DFT results

crystal; system; functional; Hirshfeld charge of the tellurium atom [e]; HPA charge on the phenyl ligand [e]; Hirshfeld charge of the chlorine atom [e]; Hirshfeld spin population on the Te atom; stockholder spin population of the phenyl ligand; Hirshfeld spin population on the Cl atom
gaseous TePhCl⁻; doublet, anion of: chloro(phenyl)tellurium; ωB97X-D3(BJ); -0.13; -0.32; -0.55; 0.69; 0.05; 0.26